| Compound | Symmetry | System | Method | Result | experiment |
|---|---|---|---|---|---|
| B₄NbTi₃ | Cm | - | optB86b-vdW | density of electronic states g(E) within roughly 0.4 eV on either side of the Fermi level 0.492 states/eV per atom | - |
| CO₃Sr | R3m | -1% uniaxial strain along [1-100] | GGA-PBEsol | softest optical mode frequency at q = 0 (negative if unstable) 122.4 cm^-1; average electronic part of the relative permittivity 2.903; direction-averaged n(0) 1.704 | unstrained CO3Sr (aragonite type, Pnma): refractive index = 1.62 (average over the principal directions) |
| BiGeTe₃ | R3̄ | +4.5% uniaxial strain along [1-100] | rMGGAC | calculated electronic band gap 0.97 eV | - |
| zinc-blende InSb | F-43m | +3.6% uniaxial strain along [110] | SCAN | ΔE vs. the undeformed cell 7.558 meV per atom; uniaxial stress σ (positive in tension) 1.978 GPa | - |